First-principles data

| formula | space group | method | states at the Fermi level [per eV per atom] |
|---|---|---|---|
| Pd7As2Se2 | C2/m | r2SCAN | 0.38 |
| CoNi6Rh | P4/mmm | r2SCAN | 0.99 |
| Na2TlCeSe4 | P2/m | r2SCAN+rVV10 | 0.72 |
| AmPd2 | Fd-3m | r2SCAN | 0.72 |
| CaMg3Bi3 | R-3 | r2SCAN+rVV10 | 0.49 |
| La3SbAs2 | Immm | r2SCAN+rVV10 | 0.048 |
| Ce2PuO4Te | P4/mmm | r2SCAN+U | 0.35 |
| Sc4NbN5 | Immm | r2SCAN | 0.19 |